Calculated properties

When full-Heusler NbFe2Al [Fm-3m, No. 225] (+2% biaxial strain in the (110) plane, other dimensions held) is calculated with DFT-HSE06, the calculated Eg is 1.02 eV. We ran SevenNet-0 (machine-learned potential) on Ag7Sn [Fm-3m] (+1.5% biaxial strain in the (111) plane, other dimensions held) (remark: without LO-TO splitting) and found that its highest Γ-point phonon frequency is 138 1/cm. When InAl4As2P3 [R3m] is calculated with GFN1-xTB (tight binding) (remark: without LO-TO splitting), the highest Γ-point phonon frequency is 428 1/cm. We ran DFT-HSE06 on spinel CdIn2O4 and found that its lowest optical phonon frequency at Γ (imaginary shown as negative) is 90.11 1/cm.